Calculations on TaSiC2 (space group Pmm2) with LDA (remark: doubtful: it includes the strain energy of another functional's geometry) yield an energy of formation of 0.44 eV per atom. Calculations on Co2RuAl (space group Fm-3m) with PET-OMat-S (machine-learned potential) yield an energy of formation of -0.14 eV per atom. With r2SCAN+rVV10, we obtain for hexagonal WReSe₄ (space group #187) (remark: doubtful: it includes the strain energy of another functional's geometry) an energy of formation of -0.36 eV per atom. Calculations on tetragonal ZrFe₄Al₈ (space group #139) with PBE yield an energy of formation of -0.43 eV per atom. With PBEsol, we obtain for cubic Ti₃Ge (space group #223) an energy of formation of -0.47 eV per atom. Calculations on a sheet of MoS2 with PBE yield an energy of formation of -0.75 eV per atom. Calculations on NbWS3Te (space group P3m1) with r²SCAN (remark: doubtful: it includes the strain energy of another functional's geometry) yield an energy of formation of -0.83 eV per atom. Calculations on MgSn3 (space group P63/mmc) with PBE+D3 yield an energy of formation of -0.05 eV per atom. Calculations on rhombohedral NbSiC₂ (space group #160) with PET-MAD-S 1.6 (machine-learned potential) yield an energy of formation of -0.02 eV per atom. With PBE, we obtain for orthorhombic Ti₃VSi₂Ge₂ (space group #47) an energy of formation of -0.40 eV per atom. With PET-OMat-S (machine-learned potential), we obtain for tetragonal Ru₃PtNiSi₅ (space group #99) an energy of formation of -0.45 eV per atom. Calculations on Cd4SnSiO8 (space group C2/m) with LAK (remark: doubtful: it includes the strain energy of another functional's geometry) yield an energy of formation of -1.75 eV per atom.